zirconium(III) nitride (Fm-3m), boron atoms randomly occupying nitrogen lattice sites, N-site fraction 24%, overall site fraction 12.0/100
functional: GGA-PBEsol
minimum B–B nearest-neighbor distance: 3.25 Å
closest B···N contact: 3.20 Å
closest B···Zr contact: 2.29 Å
minimum N–N nearest-neighbor distance: 3.14 Å
closest N···Zr contact: 2.25 Å
minimum Zr–Zr nearest-neighbor distance: 3.18 Å